Simulation summary

α-cristobalite SiO2(101) with 4.9 single silanols per nm², band of the symmetric C-H stretch of CH2 bonded to C and O (3 modes per cell) at the reacting site after the step O-H* + Hf(OEt)4 → O-Hf(OEt)3* + EtOH, 1.6 nm² cell by rev-vdW-DF2 (remark: such values missed their lab check in r2SCAN+rVV10; the product may have lower forms) -> intensity-weighted centroid of the harmonic frequencies 2900 1/cm
amorphous InGaZnO4 with 6.9 OH per nm², gain peak (mostly the O-H stretch of weakly hydrogen-bonded OH bonded to Ga and In) in the infrared difference spectrum (after less before, reacting groups only, field normal to the surface, 20 cm-1 line width) of the step O-H* + O-SiMe2(NMe2)* → (O)2SiMe2* + HNMe2 (earlier: SiMe2(NMe2)2 binds at O-H and loses NMe2 as HNMe2), 1.2 nm² cell by r2SCAN+rVV10 (remark: such values missed their lab check in r2SCAN+rVV10; one small patch, and a learned potential made the glass; the product may have lower forms) -> harmonic frequency ω 3690 1/cm
Si(001)-(2×1) surface terminated with hydrogen except at the reaction site, band of the bend of GeH bonded to three Si (2 modes per cell) at the reacting site after the step H2O(g) → OH* + H* (at the two atoms of one dimer (bare Si and bare Ge)), simulation cell of 2.4 nm² by DFT-PBEsol (remark: the product may have lower forms) -> intensity-weighted centroid of the harmonic frequencies 536 1/cm
β-Si3N4(0001) with 6.0 NH2 and 6.0 NH per nm², band of the wag of NH2 bonded to Ru and Si (mixed with the twist of NH2 bonded to Ru and Si; one mode per cell) at the reacting site after the step Ru(chd)(CO)3 → Ru(chd)(CO)2* + CO (chd = 1,3-cyclohexadiene), 1.5 nm² cell by DFT-PBEsol (remark: such values missed their lab check in r2SCAN+rVV10; the product may have lower forms) -> harmonic frequency ω 938 1/cm
surface-hydroxylated α-Al2O3(0001) with bridge-bonded OH at an areal density of 15.3 nm⁻², band of the antisymmetric Ru-C stretch of C bonded to O and Ru (mixed with the skeletal bend at C bonded to three C and Ru; the higher in wavenumber of 2 such; one mode per cell) at the reacting site after the step Ru(dmbd)(CO)3 → Ru(dmbd)(CO)2* + CO (dmbd = 2,3-dimethylbutadiene), simulation cell of 1.4 nm² by r2SCAN+rVV10 (remark: such values missed their lab check in r2SCAN+rVV10; the product may have lower forms) -> harmonic frequency ω 505 1/cm
aminated monoclinic HfO2(001) with 3.8 bridging NH2 and 3.8 bridging OH per nm², band of the bend of OH bonded to two Hf (mixed with the rock of CH3 bonded to Si; the lower in wavenumber of 2 such; one mode per cell) at the reacting site after the step N-H* + SiMe3(NMe2) → N-SiMe3* + HNMe2, simulation cell of 1.1 nm² by r2SCAN+rVV10 (remark: such values missed their lab check in r2SCAN+rVV10; the product may have lower forms) -> harmonic frequency ω 853 1/cm
4H-SiC, O_i-P_Si complex, 4H polytype, charge -1, Cs symmetry, local vibrational mode: the 3rd highest of 5, in a phonon gap by PBEsol at r2SCAN's lattice (remark: its lab check passed, but had no case like this) -> harmonic frequency ω 653 1/cm
bare Mo(110), band of the antisymmetric deformation of CH3 bonded to C (the higher in wavenumber of 2 such; 2 modes per cell) at the reacting site after the step ZnEt2 → ZnEt* + Et*, 1.1 nm² cell by r2SCAN+rVV10 (remark: such values missed their lab check in r2SCAN+rVV10; the product may have lower forms) -> intensity-weighted centroid of the harmonic frequencies 1480 1/cm, ω_harm (D in place of H) 1063 1/cm
pristine Ru(0001), band of the torsion of CH3 bonded to Si (mixed with the torsion of CH3 bonded to N; one mode per cell) at the reacting site after the step SiMe3* → SiMe2* + Me* (earlier: SiMe3(NMe2) dissociates at its bond to NMe2), simulation cell of 1.0 nm² by r2SCAN+rVV10 (remark: such values missed their lab check in r2SCAN+rVV10; the product may have lower forms) -> harmonic frequency ω 370 1/cm, ω_harm (D in place of H) 260 1/cm
ZnTe in F-43m, Cl on Te's site next to P on Te's site, charge 0, Cs symmetry, local vibrational mode: the 3rd highest of 9, mainly a stretch of Zn-P by RPBE at r2SCAN's lattice -> harmonic vibrational frequency (64-site supercell, single k-point) 323 1/cm